Simulation summary

compound  space group  case  theory  result
Ga4SnSb2Te  I-42m  -  r²SCAN+rVV10  r2SCAN-BTE phonon thermal conductivity at 300 K, maximised over all directions 14.90 W m⁻¹ K⁻¹
MgHgCd2Se4  I-42m  -  r²SCAN+rVV10  r2SCAN-BTE phonon thermal conductivity at 300 K, maximised over all directions 1.39 W m⁻¹ K⁻¹
Be2SnGeP4  I-4  -  r²SCAN  r2SCAN-BTE phonon thermal conductivity at 300 K, maximised over all directions 41.50 W m⁻¹ K⁻¹
AgCdAlTe3  I-42d  temperature: 300  r²SCAN  r2SCAN-BTE phonon thermal conductivity at 300 K, maximised over all directions 1.86 W m⁻¹ K⁻¹; isotropic average of the lattice thermal conductivity tensor at 300 K without isotopic disorder (phonon Boltzmann equation, r2SCAN meta-GGA) 1.79 W m⁻¹ K⁻¹; fractional four-phonon contribution to the inverse lifetime of heat-carrying phonons at 300 K from Boltzmann transport theory at the r2SCAN level 21.9 %; mean free path above which phonons carry half of the heat at 300 K (Boltzmann transport, r²SCAN) 103.9 nm; κ_ph,a (300 K, r2SCAN BTE) 1.86 W m⁻¹ K⁻¹; b-axis κ_l at T = 300 K obtained by solving the BTE with the r²SCAN functional 1.86 W m⁻¹ K⁻¹
alpha-aluminum fluoride  -  -  r²SCAN  r2SCAN-BTE phonon thermal conductivity at 300 K, maximised over all directions 25.60 W m⁻¹ K⁻¹
luzonite-type InGa3As4  -  -  r²SCAN+rVV10  r2SCAN-BTE phonon thermal conductivity at 300 K, maximised over all directions 24.37 W m⁻¹ K⁻¹
SrCa(CO3)2  Pmc21  -  r²SCAN  r2SCAN-BTE phonon thermal conductivity at 300 K, maximised over all directions 1.61 W m⁻¹ K⁻¹
ScAl3N4  Pmn21  temperature: 300  r²SCAN  r2SCAN-BTE phonon thermal conductivity at 300 K, maximised over all directions 67.38 W m⁻¹ K⁻¹; isotropic average of the lattice thermal conductivity tensor at 300 K without isotopic disorder (phonon Boltzmann equation, r2SCAN meta-GGA) 61.49 W m⁻¹ K⁻¹; fractional four-phonon contribution to the inverse lifetime of heat-carrying phonons at 300 K from Boltzmann transport theory at the r2SCAN level 3.0 %; mean free path above which phonons carry half of the heat at 300 K (Boltzmann transport, r²SCAN) 178.0 nm; κ_ph,a (300 K, r2SCAN BTE) 63.80 W m⁻¹ K⁻¹; b-axis κ_l at T = 300 K obtained by solving the BTE with the r²SCAN functional 52.88 W m⁻¹ K⁻¹